formula	space group	system	theory	remark	result
KReBr6	R-3	Mn substituting for Re, 1 in 4	r²SCAN+SOC	-	maximum absolute site-resolved orbital moment m$_{orb}$ 0.105 μB
Na2Li2CaBi2	R-3m	(11-20) surface, 12.3 Å film	HSE12	-	conduction band minimum below the vacuum level 2.96 eV
Mn$_{2}$RuC$_{6}$N$_{6}$	P-31m, no. 162	neutral H$_{i}$ center, 30-atom simulation cell, with respect to the elemental phases	DFT-r2SCAN	-	E$_{form}$ 1.27 eV
Si$_{4}$GeSn$_{3}$	R3, no. 146	neutral Vac$_{Si}$ center (next to 1 Ge and 3 Sn), 32-atom simulation cell, with respect to the elemental phases	SCAN	doubtful: it includes the strain energy of another functional's geometry	E$_{form}$ 0.48 eV
niobium gallium carbide (Nb$_{2}$GaC)	R-3m, no. 166	-	vdW-DF3-opt2	-	density of states within about 0.4 eV of the Fermi energy 0.470 states/eV per atom
Y$_{3}$Pd$_{2}$In$_{3}$	P31m, no. 157	-	HSEsol	-	density of states within about 0.4 eV of the Fermi energy 0.490 states/eV per atom
CoPtNi$_{2}$	I-4m2, no. 119	(100) face, film thickness 3.6 Å	DFT-HSE06	-	vacuum work function 4.71 eV
FeNiSe4	P21/c	(001) surface, 11.5 Å film	BEEF-vdW	doubtful: it includes the strain energy of another functional's geometry	specific surface energy 0.37 J/m²
SnZnGe$_{2}$O$_{6}$	C2/c, no. 15	(001) face, film thickness 10.6 Å	DFT-HSE06	doubtful: it includes the strain energy of another functional's geometry	specific surface energy 0.47 J/m²
Nb$_{5}$B$_{2}$P	Fmmm, no. 69	Bi$_{P}$ center, substitution level 1/4	r²SCAN+D3(BJ)-ATM+SOC	-	density of states within about 0.4 eV of the Fermi energy 0.281 states/eV per atom
Ga4B3As7	Cm	Zn substituting for Ga (site 3 of 4), 1 in 12	DFT-HSE06	-	computed largest spacing between adjacent energy levels near the Fermi level 0.704 eV; computed highest occupied to lowest unoccupied eigenvalue gap 0.000 eV
spinel tritin tetranitride	-	-	DFT-PBEsol	-	average electron effective mass 0.09 m_e
fcc Ir	Fm-3m	Pt substituting for Ir, 1 in 27	LDA (VWN)	-	density of states within about 0.4 eV of the Fermi energy 0.942 states/eV per atom
Cd$_{5}$ZnSe$_{2}$Te$_{4}$	P3m1, no. 156	Sb$_{Te}$ center (site 2 of 4), substitution level 1/16	DFT-HSE06	doubtful: a missing or small moment may come from starting with too little spin, or none	computed largest spacing between adjacent energy levels near the Fermi level 0.719 eV; total spin moment per cell 0.000 μB; largest local magnetic moment (spin contribution) 0.000 μB
Be$_{2}$Nb$_{3}$	P4/mbm, no. 127	Mo$_{Nb}$ center (12-fold site), substitution level 1/18	DFT-HSE06	-	density of states within about 0.4 eV of the Fermi energy 0.704 states/eV per atom
Hf$_{3}$ZrP$_{3}$O	Imma, no. 74	-	DFT-r2SCAN	-	mean interatomic distance between hafnium and its 6 nearest neighbouring atoms 2.543 angstrom